Calculated properties

(11-20) K1 S2 Y1 surface (space group R-3m, rhombohedral), thickness t = 4.0 Å; GGA-PBE; mean nearest-neighbor separation: 2.738 Å; extent of the slab's atomic coordinates along the surface normal: 2.331 Å; separation of the closest pair of atoms: 2.583 Å
Mo1 S3 Te1 V1 (space group Pm, monoclinic), sheet, 1-layer; PBE+D3(BJ); mean nearest-neighbor separation: 2.417 Å; thickness t measured between outermost atomic centres: 3.421 Å; a-axis length: 3.243 Å; unit-cell parameter b: 5.594 Å
3R-MoS2 (space group R3m), sheet, 2 layers; PBE+D3(BJ); mean nearest-neighbor separation: 2.401 Å; thickness t measured between outermost atomic centres: 9.155 Å; average layer-to-layer distance: 6.022 Å
ordered W0.5Mo0.5Si2, (100) film, film thickness ca. 9 Å, Miller indices {110} in the underlying tetragonal lattice, V substitution at the outermost Mo positions; GGA-PBE; mean nearest-neighbor separation: 2.545 Å; thickness t measured between outermost atomic centres: 6.903 Å; minimum distance d_min from a substitution site to any atom in the rest of the slab: 2.521 Å
(001) Co2 Ir1 surface (space group C2/c, monoclinic), thickness t = 6.3 Å; GGA-PBE; mean nearest-neighbor separation: 2.520 Å; extent of the slab's atomic coordinates along the surface normal: 4.122 Å; separation of the closest pair of atoms: 2.503 Å
InGa2N3 (space group Cmc21), (100) surface, 9.9 Å film; GGA-PBEsol; mean nearest-neighbor separation: 1.932 Å; extent of the slab's atomic coordinates along the surface normal: 8.509 Å; separation of the closest pair of atoms: 1.834 Å
(001) Mg2 O3 Zn1 surface (space group Immm, orthorhombic), thickness t = 13.6 Å; GGA-PBE; mean nearest-neighbor separation: 2.077 Å; extent of the slab's atomic coordinates along the surface normal: 12.11 Å; separation of the closest pair of atoms: 2.011 Å
CsCl-type MgPd (space group Pm-3m), (110) surface, 9.0 Å film; GGA-PBE; mean nearest-neighbor separation: 2.718 Å; extent of the slab's atomic coordinates along the surface normal: 6.958 Å; separation of the closest pair of atoms: 2.673 Å
CoAl (space group P63/mmc), (10-10) surface, 7.0 Å film; GGA-PBEsol (remark: doubtful: the cells may differ in a second way, such as a distortion that only some of them made, so their differences needn't come from the stated change); mean nearest-neighbor separation: 2.380 Å; extent of the slab's atomic coordinates along the surface normal: 5.134 Å; separation of the closest pair of atoms: 2.344 Å
NaLuO2 (space group I41/amd), (001) surface, 7.5 Å film; GGA-PBE; mean nearest-neighbor separation: 2.185 Å; extent of the slab's atomic coordinates along the surface normal: 5.669 Å; separation of the closest pair of atoms: 2.069 Å
(100) Mo2 Ni2 W1 surface (space group C2/m, monoclinic), thickness t = 11.9 Å; GGA-PBE; mean nearest-neighbor separation: 2.559 Å; extent of the slab's atomic coordinates along the surface normal: 10.53 Å; separation of the closest pair of atoms: 2.523 Å
(100) ordered W0.5Mo0.5 surface (space group Cmmm, orthorhombic), thickness t = 6.4 Å; GGA-PBE; mean nearest-neighbor separation: 2.608 Å; extent of the slab's atomic coordinates along the surface normal: 4.442 Å; separation of the closest pair of atoms: 2.602 Å
(001) Bi2 In2 Ni3 surface (space group C2/m, monoclinic), thickness t = 15.4 Å; r²SCAN; mean nearest-neighbor separation: 2.609 Å; extent of the slab's atomic coordinates along the surface normal: 13.92 Å; separation of the closest pair of atoms: 2.464 Å
(010) As2 Ba1 Ga2 surface (space group P21/c, monoclinic), thickness t = 9.9 Å; GGA-PBEsol; mean nearest-neighbor separation: 2.574 Å; extent of the slab's atomic coordinates along the surface normal: 8.031 Å; separation of the closest pair of atoms: 2.321 Å
(10-10) ordered ScIn0.5Ga0.5O3 surface (space group P-3m1, trigonal), thickness t = 5.8 Å; GGA-PBEsol; mean nearest-neighbor separation: 1.991 Å; extent of the slab's atomic coordinates along the surface normal: 4.820 Å; separation of the closest pair of atoms: 1.906 Å
IrCu (space group P4/mmm), (110) surface, 7.5 Å film; GGA-PBEsol; mean nearest-neighbor separation: 2.584 Å; extent of the slab's atomic coordinates along the surface normal: 5.586 Å; separation of the closest pair of atoms: 2.577 Å
(11-20) As1 Ga3 P1 Sb1 surface (space group P3m1, trigonal), thickness t = 6.1 Å; GGA-PBEsol; mean nearest-neighbor separation: 2.431 Å; extent of the slab's atomic coordinates along the surface normal: 4.947 Å; separation of the closest pair of atoms: 2.323 Å
2H-CuInO2 (space group P63/mmc), (11-20) surface, 6.6 Å film; DFT-LDA; mean nearest-neighbor separation: 1.872 Å; extent of the slab's atomic coordinates along the surface normal: 4.936 Å; separation of the closest pair of atoms: 1.793 Å
Cd5SeTe4 (space group R3m), (010) surface, 6.8 Å film; GGA-PBEsol; mean nearest-neighbor separation: 2.710 Å; extent of the slab's atomic coordinates along the surface normal: 4.998 Å; separation of the closest pair of atoms: 2.572 Å
PdNiSi2 (space group Pmmn), (010) surface, 8.2 Å film; r²SCAN; mean nearest-neighbor separation: 2.343 Å; extent of the slab's atomic coordinates along the surface normal: 6.589 Å; separation of the closest pair of atoms: 2.272 Å
(110) As1 Tl1 surface (space group F-43m, cubic), thickness t = 11.2 Å; GGA-PBE; mean nearest-neighbor separation: 2.728 Å; extent of the slab's atomic coordinates along the surface normal: 9.466 Å; separation of the closest pair of atoms: 2.710 Å
(110) Ru2 Ta1 Ti1 surface (space group P4/mmm, tetragonal), thickness t = 8.7 Å; r²SCAN; mean nearest-neighbor separation: 2.618 Å; extent of the slab's atomic coordinates along the surface normal: 6.782 Å; separation of the closest pair of atoms: 2.537 Å
(100) As2 Ga1 In2 P1 surface (space group Imm2, orthorhombic), thickness t = 8.4 Å; GGA-PBE; mean nearest-neighbor separation: 2.480 Å; extent of the slab's atomic coordinates along the surface normal: 6.955 Å; separation of the closest pair of atoms: 2.368 Å
(100) anatase hafnium oxide surface, thickness t = 4.0 Å; GGA-PBEsol; mean nearest-neighbor separation: 1.962 Å; extent of the slab's atomic coordinates along the surface normal: 2.279 Å; separation of the closest pair of atoms: 1.914 Å